| compound | case | functional | remark | log10 of the uptake rate on Ru(0001) over that on SiO2 (150 °C) |
|---|---|---|---|---|
| clean ruthenium (0001) versus OH-terminated amorphous SiO2 (4.1 OH/nm²) | initial uptake of tricarbonyl(trimethylenemethane)ruthenium after the inhibitor 3-hexyne (100 Pa; a layer with a one-molecule gap in each cell wherever it stays), precursor at 10 Pa | transition-state theory on optB88-vdW//r2SCAN+rVV10 (no better than guessing on published processes) | r2SCAN+rVV10 missed its lab check on sticking probabilities; first steps on ideal surfaces, not a film's selectivity; one patch of a glass that a learned potential made; the reference surface relaxed to a lower form; the slab has a lower form; this approach missed its lab check on selectivity; uptake on Ru(0001) is rough | -10.5 |